DFT results

Task: estimate the r2SCAN meta-GGA result for tetragonal Cu$_{2}$YB$_{2}$C [I4/mmm, tetragonal].
Answer: abs. cross section per particle volume (small sphere in water, 400–700 nm) 19 μm²/μm³ and abs. cross section per particle volume (small sphere in water, 700–1350 nm) 10 μm²/μm³

Task: estimate the r2SCAN meta-GGA result for Ca2Ir4Ga3Al [P-4m2].
Answer: abs. cross section per particle volume (small sphere in water, 400–700 nm) 16 μm²/μm³ and abs. cross section per particle volume (small sphere in water, 700–1350 nm) 5.3 μm²/μm³

Q: What does r2SCAN meta-GGA give for orthorhombic AlAu$_{5}$Cu [Cmcm, orthorhombic]?
A: The abs. cross section per particle volume (small sphere in water, 400–700 nm) is 20 μm²/μm³ and the abs. cross section per particle volume (small sphere in water, 700–1350 nm) is 3.5 μm²/μm³.

Task: estimate the r2SCAN meta-GGA result for orthorhombic Sn$_{7}$Pt$_{2}$Ca$_{3}$ [Cmmm, orthorhombic].
Answer: abs. cross section per particle volume (small sphere in water, 400–700 nm) 17 μm²/μm³ and abs. cross section per particle volume (small sphere in water, 700–1350 nm) 5.3 μm²/μm³

Q: What does r2SCAN meta-GGA give for orthorhombic GaRh$_{5}$Y$_{6}$ [Immm, orthorhombic]?
A: The abs. cross section per particle volume (small sphere in water, 400–700 nm) is 23 μm²/μm³ and the abs. cross section per particle volume (small sphere in water, 700–1350 nm) is 6.3 μm²/μm³.

Q: What does r2SCAN+rVV10 give for rhombohedral Ir$_{2}$Ac$_{4}$Se [R$\bar{3}$m, rhombohedral]?
A: The abs. cross section per particle volume (small sphere in water, 400–700 nm) is 17 μm²/μm³ and the abs. cross section per particle volume (small sphere in water, 700–1350 nm) is 6.3 μm²/μm³.

Q: What does r2SCAN+U give for BaVO3 [Pm-3m]?
A: The abs. cross section per particle volume (small sphere in water, 400–700 nm) is 9.6 μm²/μm³ and the abs. cross section per particle volume (small sphere in water, 700–1350 nm) is 17 μm²/μm³.

Task: estimate the r2SCAN meta-GGA result for Ti3PdC2 [P63/mmc].
Answer: abs. cross section per particle volume (small sphere in water, 400–700 nm) 14 μm²/μm³ and abs. cross section per particle volume (small sphere in water, 700–1350 nm) 5.6 μm²/μm³

Task: estimate the r2SCAN meta-GGA result for tetragonal In$_{5}$Rh [I4/mcm, tetragonal].
Answer: abs. cross section per particle volume (small sphere in water, 400–700 nm) 11 μm²/μm³ and abs. cross section per particle volume (small sphere in water, 700–1350 nm) 3.8 μm²/μm³

Q: What does r2SCAN+rVV10 give for Ba2Ge2Bi [Cmmm]?
A: The abs. cross section per particle volume (small sphere in water, 400–700 nm) is 13 μm²/μm³ and the abs. cross section per particle volume (small sphere in water, 700–1350 nm) is 7.8 μm²/μm³.

Q: What does r2SCAN meta-GGA give for monoclinic InAgCa$_{4}$ [P2$_{1}$/m, monoclinic]?
A: The abs. cross section per particle volume (small sphere in water, 400–700 nm) is 44 μm²/μm³ and the abs. cross section per particle volume (small sphere in water, 700–1350 nm) is 6.0 μm²/μm³.

Task: estimate the r2SCAN meta-GGA result for tetragonal ZnRh$_{4}$Sc$_{5}$ [P4/mmm, tetragonal].
Answer: abs. cross section per particle volume (small sphere in water, 400–700 nm) 23 μm²/μm³ and abs. cross section per particle volume (small sphere in water, 700–1350 nm) 5.7 μm²/μm³

Q: What does r2SCAN meta-GGA give for monoclinic W$_{2}$P$_{3}$ [C2/m, monoclinic]?
A: The abs. cross section per particle volume (small sphere in water, 400–700 nm) is 11 μm²/μm³ and the abs. cross section per particle volume (small sphere in water, 700–1350 nm) is 5.2 μm²/μm³.

Q: What does r2SCAN meta-GGA give for rhombohedral Sn$_{3}$In$_{3}$Mg [R$\bar{3}$, rhombohedral]?
A: The abs. cross section per particle volume (small sphere in water, 400–700 nm) is 4.0 μm²/μm³ and the abs. cross section per particle volume (small sphere in water, 700–1350 nm) is 1.1 μm²/μm³.

Q: What does r2SCAN meta-GGA give for tetragonal GaRhNiLaSb [P4/nmm, tetragonal]?
A: The abs. cross section per particle volume (small sphere in water, 400–700 nm) is 19 μm²/μm³ and the abs. cross section per particle volume (small sphere in water, 700–1350 nm) is 6.8 μm²/μm³.

Task: estimate the r2SCAN meta-GGA result for tetragonal IrRu$_{4}$Ti$_{5}$ [P4/mmm, tetragonal].
Answer: abs. cross section per particle volume (small sphere in water, 400–700 nm) 6.8 μm²/μm³ and abs. cross section per particle volume (small sphere in water, 700–1350 nm) 3.4 μm²/μm³